Computed values

* Cu3Ni2Zn (P6/mmm, hexagonal): WC mean density of states in a window of roughly ±0.2 eV centred on EF 0.499 states/eV per atom
* BiHfZn (I4/mmm, tetragonal): PBEsol mean density of states in a window of roughly ±0.2 eV centred on EF 0.447 states/eV per atom
* Ni3Rh (I4/mmm, tetragonal): PBEsol+SOC mean density of states in a window of roughly ±0.2 eV centred on EF 1.478 states/eV per atom, max. atomic spin moment ms 0.698 μB, largest absolute orbital contribution to an atom's magnetic moment 0.050 μB
* ZrGaZn2 (I4/mmm): LDA mean density of states in a window of roughly ±0.2 eV centred on EF 0.511 states/eV per atom, Fermi-surface average of vF 5.754 10⁵ m/s
* BaSrZn4In2Ga2 (Amm2), on the lattice of BaSrMg4In2Ga2: r²SCAN mean density of states in a window of roughly ±0.2 eV centred on EF 0.314 states/eV per atom
* OY2 (P6_3mc, hexagonal): r²SCAN mean density of states in a window of roughly ±0.2 eV centred on EF 0.853 states/eV per atom
* CsN2 (I4/mmm, tetragonal), same cell size and shape as CsO2: MS-PBEl mean density of states in a window of roughly ±0.2 eV centred on EF 0.703 states/eV per atom, Fermi-surface average of vF 3.548 10⁵ m/s
* Hf2InMo (P4/mmm, tetragonal), at 4 gigapascals: r²SCAN-L mean density of states in a window of roughly ±0.2 eV centred on EF 0.534 states/eV per atom, Fermi-surface average of vF 4.301 10⁵ m/s
* GeSi5C2 (Amm2), at 1.5 GPa: r²SCAN mean density of states in a window of roughly ±0.2 eV centred on EF 0.068 states/eV per atom
* PtYZr (P4/nmm, tetragonal): AM05 mean density of states in a window of roughly ±0.2 eV centred on EF 0.930 states/eV per atom
* Be2P4PbSi (I-4, tetragonal): LDA mean density of states in a window of roughly ±0.2 eV centred on EF 0.016 states/eV per atom
* Ni4PdSc (F-43m, cubic): LDA mean density of states in a window of roughly ±0.2 eV centred on EF 1.177 states/eV per atom
* D019 Ir3Mo: PBEsol+SOC mean density of states in a window of roughly ±0.2 eV centred on EF 0.615 states/eV per atom
* CaPd2Zn2 (I4/mmm, tetragonal): HSE12 mean density of states in a window of roughly ±0.2 eV centred on EF 0.266 states/eV per atom
* MgSn2 (C2/m, monoclinic), same cell size and shape as InSn2: HSE06 mean density of states in a window of roughly ±0.2 eV centred on EF 0.476 states/eV per atom, Fermi-surface average of vF 10.38 10⁵ m/s
* CuLaSb2 (P4/nmm, tetragonal): BLYP (remark: doubtful) mean density of states in a window of roughly ±0.2 eV centred on EF 0.350 states/eV per atom
* WC-type BRu: revTPSS mean density of states in a window of roughly ±0.2 eV centred on EF 0.265 states/eV per atom, Fermi-surface average of vF 6.811 10⁵ m/s
* Cl4OOsTl (C2/m, monoclinic): LDA mean density of states in a window of roughly ±0.2 eV centred on EF 0.468 states/eV per atom
* CaRh2Sc (P4/mmm, tetragonal), same cell size and shape as CaYRh2: PBEsol (remark: doubtful) mean density of states in a window of roughly ±0.2 eV centred on EF 0.446 states/eV per atom, Fermi-surface average of vF 5.578 10⁵ m/s
* Co2PdSn4 (R-3m, rhombohedral), +1.5% biaxial strain parallel to (0001): r²SCAN mean density of states in a window of roughly ±0.2 eV centred on EF 0.612 states/eV per atom, energy relative to the unstrained structure 4.937 meV per atom, mean in-plane stress σ∥ (positive = tensile) 2.722 GPa
* Al2MoPt (P4/mmm, tetragonal), -2% biaxial strain parallel to (001): HSEsol+SOC mean density of states in a window of roughly ±0.2 eV centred on EF 0.373 states/eV per atom, Fermi-surface average of vF 3.533 10⁵ m/s, energy relative to the unstrained structure 13.74 meV per atom, mean in-plane stress σ∥ (positive = tensile) -7.812 GPa
* rock-salt ZrN (Fm-3m), -1.6% biaxial strain in the (111) plane: HSE06 mean density of states in a window of roughly ±0.2 eV centred on EF 0.273 states/eV per atom, Fermi-surface average of vF 11.80 10⁵ m/s, mean in-plane stress σ∥ (positive = tensile) -7.498 GPa
* NbSiAs (P4/nmm), -3% biaxial strain in the (110) plane: SG4 mean density of states in a window of roughly ±0.2 eV centred on EF 0.186 states/eV per atom, energy relative to the unstrained structure 42.23 meV per atom, mean in-plane stress σ∥ (positive = tensile) -14.98 GPa
* AgCoP (F-43m, cubic): PBEsol+SOC mean density of states in a window of roughly ±0.2 eV centred on EF 0.833 states/eV per atom, max. atomic spin moment ms 0.944 μB, largest absolute orbital contribution to an atom's magnetic moment 0.071 μB